Calculations on the reaction Mo(CH2CHCH2)Cp(CO)2* → MoCp(CO)2* + CH2CHCH2* on Mo(110) precovered with 9.1 CO per nm² (in-plane cell area 1.75 nm²) with RPBE//rev-vdW-DF2 (remark: the barrier may be far too high, as the path may not begin at the reactant's lowest pose; the clean surface's value is doubtful) yield a ΔETS relative to the clean surface (gas-phase reference for both) of 4.51 eV.
With PBE0-D3(BJ)//ωB97X-D3(BJ), we obtain for the gas-phase silylation SiH2I2 + SiHCl3 → SiH2ISiCl3 + HI (remark: not checked against measurements) a ΔH_rxn at 298 K of 66.5 kJ/mol.
Calculations on an O atom (neighbours In at 2.13 Å (which has 4 O), In at 2.13 Å (5 O), Zn at 2.17 Å (4 O), In at 2.27 Å (5 O); 2.28 Å from the defect) at an O vacancy (charge +2; the missing O was bonded to 3 In and 1 Ga; nearest metals In at 2.4 Å, In at 2.6 Å, Ga at 2.7 Å, In at 3.0 Å and Zn at 3.6 Å) in low-density non-crystalline InGaZnO₄ (mass density 4.75 g/cm³) with r²SCAN with a full core hole (remark: such values missed their lab check; a learned potential made the glass; the structure isn't a minimum in HSE06; includes a lasting rearrangement of the glass) yield an O K-edge XAS onset shift vs. the same atom in the defect-free structure of -0.25 eV and a centre-of-gravity shift of the O K-edge absorption spectrum with respect to the same atom in the defect-free cell of -0.39 eV.
Calculations on the gas-phase ion-pair formation e⁻ + Se(NHMe)(NEtMe) → Se(NEtMe)⁻ + NHMe⁺ (rearranged) + e⁻ with ωB97M-V//ωB97X-D3(BJ) (remark: not checked against measurements) yield a thermodynamic threshold energy at 0 K of 6.49 eV.
Calculations on Ar bound to the Ta vacancy in TaN (P6̄m2, no. 187) (Ar adjacent to 6 N and 8 Ta) with DFT-r2SCAN (remark: not checked against measurements; the small cell strains the interstitial, raising its energy; a lower, broken-up form of the interstitial isn't counted) yield a binding energy of interstitial argon to the vacancy excluding ZPE (positive for attraction) of 10.19 eV and a binding energy Eb between the vacancy and the Ar interstitial (zero-point vibrations included, positive if binding is favourable) of 10.21 eV.
Calculations on an O-Hf2 dangling bond near the amorphous-HfO₂/monolayer-MoS₂ heterointerface (d_int = 1.2 Å (in a-HfO₂, from interface #2)) with HSE06+D3(BJ) (remark: one site in one model; shallow levels aren't counted; the defect moves or rebonds away from this site) yield a most stable charge state for EF at the valence band maximum of monolayer MoS₂ of 1 e and an energetically favored charge state for a Fermi energy at the bottom of the conduction band of single-layer MoS₂ of -1 e.
Calculations on 2H-phase MoSe₂ (P63/mmc) with 4.17% Re-for-Mo substitution (dopant concentration 6.7×10²⁰ cm⁻³) (periodically doped layered bulk, dopants neutral, r2SCAN+rVV10 cell kept as before doping) with r²SCAN on r²SCAN+rVV10 geometries (remark: not checked against measurements) yield a shift of the Fermi level relative to the conduction band edge due to spin-orbit coupling (rigid-band undoped host, same electron count) of -0.001 eV.
With PW6B95-D3(BJ)//ωB97X-D3(BJ), we obtain for the gas-phase protolysis MoCp2Cl2 + HI → MoCpCl2I + CpH (remark: the same calculation in ωB97M-V missed its lab check on activation energies) a 298 K enthalpy of the transition structure for elementary step 2 of 2 on the singlet PES relative to infinitely separated reactants of 119.5 kJ/mol.
With RPBE//rev-vdW-DF2, we obtain for the reaction Al(CH3)2Cl* → Al(CH3)2* + Cl* on Al-terminated RuAl(100) precovered with 1.9 chd per nm² (1.61 nm² cell, chd: 1,3-cyclohexadiene) (remark: the clean surface's cell may differ in width) a ΔETS relative to the clean surface (gas-phase reference for both) of 0.42 eV.
Calculations on the gas-phase dissociative ionization e⁻ + SiCl2(NMe2)2 → SiCl2(NMe2) + NMe2⁺ (rearranged) + 2 e⁻ with PBE0-D3(BJ)//ωB97X-D3(BJ) (remark: not checked against measurements) yield a thermodynamic threshold energy at 0 K of 9.85 eV.
Calculations on an O atom (bonded to 3 In and 1 Zn at 2.13 to 2.23 Å) in amorphous In-Zn oxide (In:Zn = 2:1) (defect-free, quenched sample 8) with r²SCAN with semicore states (remark: such values missed their lab check; a learned potential made the glass) yield a C_Q(¹⁷O) of -1.68 MHz.
With PBEsol on HSE06 geometries, we obtain for phosphorus-site silicon (SiP) in zinc blende InP (charge 0, spin 1/2, about Cs symmetry, nucleus: P with 4 In at 2.56 to 2.59 Å, 4.14 Å from the atom with the most spin, mean of 2 alike) (remark: sensitive to the k-mesh) a net spin within the atom's Voronoi cell of 0.044 electrons.
With DFT-r2SCAN, we obtain for gold diffusing by the vacancy mechanism in Ti₂AlC (P6₃/mmc, no. 194) (replacing aluminum, with an aluminum-site vacancy as its partner) (remark: this method missed its lab check) an activation energy for diffusion with a frozen-in vacancy concentration of 0.72 eV.
With RPBE//r²SCAN+rVV10, we obtain for the removal of one surface atom as AlBr3(g) on originally adsorbate-free amorphous Al₂O₃ following an uptake of 9.9 HBr per nm² (surface area of 1.11 nm² per cell) (remark: not checked against measurements; a rebuilt layer, which a real surface needn't reach; an upper bound; one patch of a glass that a learned potential made) an energy cost of removal at the easiest site found, with any ligands abstracted from the surface of 0.35 eV.
Calculations on the complex formed by carbon-site phosphorus and silicon-site magnesium (PC–MgSi) in 4H-SiC (P6₃mc, no. 186) (4H polytype, charge +1, nearly C3v symmetry, local vibrational mode: the 2nd highest of 3, mostly of atoms other than the defect's Mg, in a phonon gap) with RPBE at r²SCAN's lattice (remark: its lab check passed, but had no case like this; the ground state's spin is unsure) yield a harmonic wavenumber for a supercell of 96 lattice sites with single-k-point sampling of 712 cm-1.
With RPBE on rescaled r²SCAN geometries, we obtain for a freestanding 0.23-nm-thick (100)-oriented thin film of HfN (Fm3̄m, no. 225) (1-atom-thick layer) (remark: not checked against measurements) an excess energy with respect to bulk at 0 K of 1.033 eV/atom and an excess energy per unit nominal surface area at 0 K of 1.60 J m⁻².
Calculations on diffusion of the interstitial N along the coincidence interface of tetragonal MoSi2(110) with N-terminated TiN(111) (commensurate 4:9 interface supercell, rotated 0.1°, TiN strained 0.9%/0.6%) with DFT-PBEsol (remark: the same calculation in r2SCAN missed its lab check; an idealized interface) yield a segregation energy referenced to the identical defect in bulk MoSi₂ (negative values favor segregation) of -2.87 eV.
Calculations on interstitial phosphorus diffusion in CoSi (P2₁3, no. 198) (at the energy minimum P displaces one Si atom and sits on its lattice site) with PBEsol + harmonic transition-state theory on rescaled r²SCAN geometries and vibrations (remark: not checked against measurements; the barrier for three-dimensional diffusion is at rougher settings; one hop wasn't confirmed by a DFT saddle, so a barrier may be higher; most of the impurity would be trapped at vacancies, so a measured diffusivity would be lower; reaching this path from the most stable site may cost more) yield a common logarithm of the diffusion constant in m² s⁻¹ at 100 °C of -17.6, a common logarithm of the diffusion constant in m² s⁻¹ at 400 °C of -12.8, a common logarithm of the diffusion constant in m² s⁻¹ at 800 °C of -10.6, a diffusion activation energy Q (from the slope of the Arrhenius plot at 400 °C) of 0.79 eV and a log10 of the diffusion pre-exponential factor D0 (m²/s) at 400 °C of -6.9.
With DFT-r2SCAN, we obtain for interstitial O near the SiO₂/Si(110) interface (3.2 Å into the amorphous SiO2 from interface 1, bonded to 2 Si at charge 0, bonded to 1 H + 1 Si at charge -2) (remark: one site in one model; one charge is only metastable; its rebonding leaves an atom further out short of a bond; the same calculation in HSE06 missed its lab check) a Fermi energy relative to the Si VBM at which charge states 0 and -1 are equally stable of 1.47 eV.
Calculations on amorphous TiSi₂O₆ with one added Ru atom (averaged over the lowest-energy site in each cell) with PBEsol on r²SCAN geometries (remark: not checked against measurements; a learned potential made the glass; this method may prefer other sites; inside a band) yield a (0/-) CTL above the VBM of 3.46 eV.
With binary-encounter-Bethe (BEB) theory on G0W0 levels//ωB97X-D3(BJ), we obtain for gaseous SiMe2Br2 (name: dibromodimethylsilane) (remark: this method missed its lab check) a maximum of the total ionization cross section σ_ion(E) for electron collisions of 18.0 Å².
Calculations on the complex formed by oxygen-site nitrogen and yttrium-site aluminum (NO–AlY) in cubic Y₂O₃ (charge state +4, C1 symmetry) with HSE06 at r²SCAN's lattice yield an average distance between the defect N atom and 2 neighboring O atoms of 1.334 Å and an average distance between the defect Al atom and 3 neighboring O atoms of 1.747 Å.
Calculations on the removal of one surface atom as SiF4(g) on amorphous Si₂N₂O with 1.7 NH₂, 3.4 OH and 3.4 NH per nm², after adsorbing 5.1 HF per nm² (surface area of 1.18 nm² per cell) with HSE06//r²SCAN+rVV10 (remark: not checked against measurements; a rebuilt layer, which a real surface needn't reach; an upper bound; one patch of a glass that a learned potential made; the starting surface has a lower form) yield an energy cost of removal at the easiest site found, with any ligands abstracted from the surface of 4.51 eV.
Calculations on a Ga atom (neighbours O at 1.81, 1.82, 1.86 and 1.89 Å; nearest metal Zn at 2.92 Å; 2.44 Å from the defect) at interstitial H (charge +1; as a hydroxyl; nearest metals Ga at 2.4 Å, In at 2.7 Å, Ga at 3.0 Å, Zn at 3.1 Å and Ga at 3.4 Å) in amorphous In-Ga-Zn oxide (In:Ga:Zn = 1:4:1) with LAK ΔSCF on r²SCAN geometries (remark: not checked against measurements; a learned potential made the glass; without the cell's charged background, about 0.2 eV higher per unit of positive charge) yield a Ga 2p XPS binding energy shift vs. the mean over Ga atoms in the defect-free film of 0.09 eV.